{"formula": "ScCuSnS3", "sg": "P21/m", "case": "neutral He interstitial, 36-atom cell", "xc": "DFT-r2SCAN", "largest displacement magnitude among host-lattice atoms [Å]": 1.210}
{"formula": "OZn", "sg": "No. 160", "case": "neutral H_i, 32-atom cell", "xc": "DFT-r2SCAN", "largest displacement magnitude among host-lattice atoms [Å]": 0.612}
{"formula": "SnSi6C7", "sg": "R3", "case": "neutral C interstitial, 28-atom cell", "xc": "DFT-r2SCAN", "largest displacement magnitude among host-lattice atoms [Å]": 0.636}
{"formula": "Ge2SSnTe2", "sg": "No. 6", "case": "neutral H_i, 24-atom cell", "xc": "DFT-r2SCAN", "largest displacement magnitude among host-lattice atoms [Å]": 0.678}
{"formula": "Sr2PdZn", "sg": "R3m", "case": "neutral Zn interstitial, 28-atom cell", "xc": "DFT-r2SCAN", "largest displacement magnitude among host-lattice atoms [Å]": 0.046}
{"formula": "Nb2Sn3Zr3", "sg": "No. 193", "case": "neutral Sn_i, 32-atom cell", "xc": "DFT-r2SCAN", "largest displacement magnitude among host-lattice atoms [Å]": 0.233}
{"formula": "Ga2In3P4Sb", "sg": "No. 1", "case": "neutral Ga_i, 40-atom cell", "xc": "DFT-r2SCAN", "largest displacement magnitude among host-lattice atoms [Å]": 0.188}
{"formula": "Al2O6PbTi", "sg": "No. 15", "case": "neutral H_i, 40-atom cell", "xc": "DFT-HSE06", "largest displacement magnitude among host-lattice atoms [Å]": 0.751}
{"formula": "BBaPRu2", "sg": "No. 107", "case": "neutral O_i, 25-atom cell", "xc": "DFT-r2SCAN", "largest displacement magnitude among host-lattice atoms [Å]": 0.168}
{"formula": "paraelectric SbSI", "sg": "Pnma", "case": "neutral Cu interstitial, 24-atom cell", "xc": "r2SCAN+D3(BJ)", "largest displacement magnitude among host-lattice atoms [Å]": 0.192}
{"formula": "C4OZr8", "sg": "No. 115", "case": "neutral Zr_i, 26-atom cell", "xc": "DFT-r2SCAN", "largest displacement magnitude among host-lattice atoms [Å]": 1.119}
{"formula": "double perovskite CoLa2O6Pt", "case": "neutral V_O (site 2 of 3), 40-atom cell", "xc": "DFT-r2SCAN", "largest displacement magnitude among host-lattice atoms [Å]": 0.308}
{"formula": "C4MoSi3", "sg": "No. 1", "case": "neutral V_C (site 1 of 4), 32-atom cell", "xc": "DFT-r2SCAN", "remark": "doubtful: the cells may differ in a second way, such as a distortion that only some of them made, so their differences needn't come from the stated change", "largest displacement magnitude among host-lattice atoms [Å]": 0.335}
{"formula": "Ga4La3Y", "sg": "No. 123", "case": "neutral C_i, 32-atom cell", "xc": "DFT-r2SCAN", "largest displacement magnitude among host-lattice atoms [Å]": 0.080}
{"formula": "Ga6SbAs5", "sg": "P31m", "case": "neutral Ga interstitial, 36-atom cell", "xc": "DFT-r2SCAN", "largest displacement magnitude among host-lattice atoms [Å]": 0.119}
{"formula": "ordered Cd0.75Zn0.25S", "sg": "No. 160", "case": "neutral Zn_i, 32-atom cell", "xc": "DFT-r2SCAN", "largest displacement magnitude among host-lattice atoms [Å]": 0.358}
{"formula": "Ba3NaO9Ta2", "sg": "No. 164", "case": "neutral V_O (next to 1 Ta), 45-atom cell", "xc": "DFT-r2SCAN", "largest displacement magnitude among host-lattice atoms [Å]": 0.563}
{"formula": "B6P3AsSb2", "sg": "Cm", "case": "neutral As-on-B antisite (next to 1 P), 36-atom cell", "xc": "DFT-r2SCAN", "largest displacement magnitude among host-lattice atoms [Å]": 0.476}
{"formula": "AgCl6Ta", "sg": "No. 148", "case": "neutral Cl_i, 32-atom cell", "xc": "DFT-r2SCAN", "largest displacement magnitude among host-lattice atoms [Å]": 1.224}
{"formula": "Na2NiO2", "sg": "No. 36", "case": "neutral V_O (6-fold site), 30-atom cell", "xc": "DFT-r2SCAN", "largest displacement magnitude among host-lattice atoms [Å]": 0.092}
{"formula": "Mn2FeGa", "sg": "P4/mmm", "case": "neutral He interstitial, 32-atom cell", "xc": "DFT-PBEsol", "largest displacement magnitude among host-lattice atoms [Å]": 0.210}
{"formula": "ordered Ge0.25Si0.75", "sg": "No. 63", "case": "neutral Ge_i, under +2.4% of biaxial strain in the (010) plane, 32-atom cell", "xc": "DFT-PBEsol", "largest displacement magnitude among host-lattice atoms [Å]": 1.475}
{"formula": "AlAs4BGa2", "sg": "No. 8", "case": "neutral Cu_i, 48-atom cell", "xc": "DFT-r2SCAN", "largest displacement magnitude among host-lattice atoms [Å]": 0.676}
{"formula": "AuBaLaTe3", "sg": "No. 11", "case": "neutral Li_i, 24-atom cell", "xc": "DFT-PBEsol", "largest displacement magnitude among host-lattice atoms [Å]": 2.271}
{"formula": "Al2B2Fe", "sg": "No. 127", "case": "neutral B_i, 40-atom cell", "xc": "DFT-PBEsol", "remark": "doubtful: the result may have an error that comes from the set-up or the analysis", "largest displacement magnitude among host-lattice atoms [Å]": 1.549}
{"formula": "Y5SnTe4", "sg": "I4/m", "case": "neutral H interstitial, 30-atom cell", "xc": "DFT-r2SCAN", "largest displacement magnitude among host-lattice atoms [Å]": 0.284}
{"formula": "Al4CuNi", "sg": "No. 164", "case": "neutral V_Ni, 24-atom cell", "xc": "DFT-r2SCAN", "largest displacement magnitude among host-lattice atoms [Å]": 0.053}
{"formula": "HNSr2", "sg": "No. 166", "case": "neutral Cu_i, 28-atom cell", "xc": "DFT-HSE06", "largest displacement magnitude among host-lattice atoms [Å]": 1.528}
{"formula": "CaAg5In", "sg": "I-4m2", "case": "neutral He interstitial, 28-atom cell", "xc": "DFT-r2SCAN", "largest displacement magnitude among host-lattice atoms [Å]": 0.580}
{"formula": "Hf3ZrO8", "sg": "P-42m", "case": "neutral O vacancy (4-fold site), 24-atom cell", "xc": "DFT-HSE06", "largest displacement magnitude among host-lattice atoms [Å]": 0.087}
{"formula": "MnRb2Se2", "sg": "No. 72", "case": "neutral Rb_i, 30-atom cell", "xc": "DFT-r2SCAN", "remark": "not the ground state", "largest displacement magnitude among host-lattice atoms [Å]": 0.568}
{"formula": "Ag5MgY4", "sg": "No. 123", "case": "neutral Ag_i, 40-atom cell", "xc": "DFT-r2SCAN", "largest displacement magnitude among host-lattice atoms [Å]": 1.116}